fcc Rh(110) with a single N adatom per supercell (123 Å² surface cell) was studied in PBEsol + Boltzmann transport (remark: the same calculation in r2SCAN missed its lab check), where its diffuseness 1 - p of electron scattering (share of drift momentum lost, 0 if specular) equals 0.583, its added resistivity times thickness per surface of a thick film (averaged over current directions) equals 3.50 μΩ cm nm, its added resistivity times thickness per surface of a thick film (current along [1-10]) equals 2.85 μΩ cm nm, its added resistivity times thickness per surface of a thick film (current along [001]) equals 4.14 μΩ cm nm, its diffuse-scattering cross-section per defect equals 12.5 Å² and its rise in resistivity times thickness over the clean surface's, scaled to one defect per nm² equals 0.75 μΩ cm nm.

hcp Ru(10-11) roughened by 0.5 monolayer of its own atoms on random lattice sites (mean of 2 samples, cut with its top layer 0.34 Å above the next, 105 Å² surface cell) was studied in LAK + Boltzmann transport (remark: the same calculation in r2SCAN missed its lab check), where its diffuseness 1 - p of electron scattering (share of drift momentum lost, 0 if specular) equals 0.883, its added resistivity times thickness per surface of a thick film (averaged over current directions) equals 7.94 μΩ cm nm, its added resistivity times thickness per surface of a thick film (current along [1-210]) equals 7.95 μΩ cm nm and its added resistivity times thickness per surface of a thick film (current along [10-1-2]) equals 7.93 μΩ cm nm.